Calculated properties

Calculations on the (010) surface of TiMo11 in Cmmm (13.2 Å film) with MACE-MPA-0 (machine-learned potential) yield a surface formation energy of 2.8 J m⁻².